Calculated properties

Within DFT-r2SCAN, ordered AlP$_{0.5}$As$_{0.5}$ (space group Cm, #8) is found to have a ρ of 3.067 g/cm3, a nearest-neighbor distance averaged over all atoms of 2.391 Å, an a-axis lattice constant of 20.48 Å, a length of lattice vector b of 3.941 Å, a lattice constant c of 6.825 Å and a β angle of the conventional unit cell of 109.5 degrees.